trigonal CsNaMg$_2$Sb$_2$ (P$\bar{3}$m1) / vdW-DF3-opt2 / energy of formation: -0.55 eV/atom
tetragonal Cs$_2$CdCl$_2$Br$_2$ (I4/mmm) / PET-OMAD-S (machine-learned potential) / energy of formation: -1.63 eV/atom
monoclinic SrCaGe$_2$TeS$_3$ (Pm) / r2SCAN meta-GGA / energy of formation: -1.14 eV/atom
orthorhombic TiMo$_2$Al$_9$ (Fmmm) / vdW-DF3-opt1 / energy of formation: -0.35 eV/atom